DFT results

With HISS+SOC, we obtain for tetragonal YAgCa2 (No. 99) (using the Ca2MgY cell parameters) a calculated band gap Eg of 0.00 eV.
With HSE06, we obtain for Heusler ZrNi2Ga (Fm-3m) a formation energy per atom of -0.58 eV per atom.
With r2SCAN, we obtain for monoclinic Al7InN5AsP2 (No. 6) (uniaxially strained by +1% along [010]) a lattice constant a of 5.980 Å, a b of 3.486 Å, a lattice parameter c of 11.18 Å, a volumetric mass density of 3.640 g/cc, an average nearest-neighbor distance ⟨dNN⟩ of 2.018 Å and a shortest P–neighbor distance in the first coordination shell of 2.233 Å.
With HSE06, we obtain for orthorhombic AuPtPdHf (No. 22) a DOS near EF (about ±0.4 eV) of 0.241 states/eV per atom and a Γ-point frequency of the computational cell's topmost phonon branch of 182.0 1/cm.
Calculations on K2PtF4 (P4/mmm) with r2SCAN (remark: doubtful) yield a lattice constant a of 6.041 Å.
With HSE06, we obtain for hexagonal Ga2Rb2SiGe (No. 187) a lattice constant a of 4.222 Å, a lattice parameter c of 11.63 Å, a volumetric mass density of 3.801 g/cc, an average nearest-neighbor distance ⟨dNN⟩ of 2.888 Å, a shortest Ge–neighbor distance in the first coordination shell of 2.437 Å and a largest Ge–ligand distance in the first coordination shell of 2.437 Å.
With r2SCAN, we obtain for cubic WNb3 (No. 223) (applied [001]–[110] shear of +3.38%) an average nearest-neighbor distance ⟨dNN⟩ of 2.675 Å, a shortest Nb–neighbor distance in the first coordination shell of 2.610 Å and a largest Nb–ligand distance in the first coordination shell of 3.233 Å.
With r2SCAN+D3(BJ), we obtain for Ag2BiSbSe4 (P2/m) (remark: doubtful: the gap is so narrow that the bands may be crossed or inverted) a calculated band gap Eg of 0.12 eV.
With HSE06, we obtain for trigonal WTaSe2Te2 (No. 156) (under biaxial strain of -0.5% in the (0001) plane) a DOS near EF (about ±0.2 eV) of 0.380 states/eV per atom.
Calculations on tetragonal CaFr2H4 (No. 139) with r2SCAN+SOC yield a mean atomic volume of 24.2 Å3/atom.
Calculations on tetragonal Cu6NiPt (No. 123) with HSE06 yield a formation energy per atom of -0.06 eV per atom.
With MACE-MPA-0+D3(BJ) (machine-learned potential), we obtain for 2-MnP4 (P-1) (remark: without LO-TO splitting) a top zone-centre optical mode of 493 1/cm.
With r2SCAN, we obtain for monoclinic TaInSe4 (No. 13) a mean atomic volume of 25.0 Å3/atom.
Calculations on CaZrPt2Sn (I-4m2) with PET-OMat-S (machine-learned potential) yield a formation energy per atom of -0.85 eV per atom.
Calculations on tetragonal SrCsSb (No. 129) with LDA yield a mean atomic volume of 43.7 Å3/atom.
With r2SCAN, we obtain for ZnIn2SeS3 (Cm) a volumetric mass density of 4.437 g/cc, an average nearest-neighbor distance ⟨dNN⟩ of 2.399 Å, a lattice constant a of 7.933 Å, a b of 8.040 Å, a lattice parameter c of 6.753 Å and a lattice parameter β (conventional cell) of 125.2 deg.
With r2SCAN, we obtain for hexagonal Ti4GePN2 (No. 187) a volumetric mass density of 5.377 g/cc, an average nearest-neighbor distance ⟨dNN⟩ of 2.230 Å, a lattice constant a of 3.095 Å, a lattice parameter c of 12.03 Å and an avg. NN distance at the Ti site (3 neighbors) of 2.113 Å.
With SevenNet-l3i5 (machine-learned potential), we obtain for cubic WGe (No. 198) (uniaxially strained by -3% along [111]) a mean atomic volume of 15.4 Å3/atom.
With BEEF-vdW, we obtain for trigonal Zr2TaS5Se (No. 156) a DOS near EF (about ±0.2 eV) of 0.363 states/eV per atom.
Calculations on monoclinic FeHCl6 (No. 12) (external pressure of 2 GPa) with LDA yield a maximum site-projected spin moment of 2.031 Bohr magnetons.
With PET-MAD-S 1.6 (machine-learned potential), we obtain for tetragonal GaScAg2Se4 (No. 82) a formation energy per atom of -0.83 eV per atom.
Calculations on Sr2MnZnO2Se2 (Cm) with HSEsol yield a mean atomic volume of 20.5 Å3/atom.
Calculations on tetragonal Cd2GeTe4 (No. 82) with r2SCAN yield a directional harmonic mean hole mass ⟨1/mh*⟩⁻¹ of 0.238 m₀.
With r2SCAN, we obtain for tetragonal AuCs5O2Se (No. 123) a relative permittivity εr (electronic contribution, averaged over directions) of 3.370 and a directionally averaged long-wavelength refractive index of 1.836.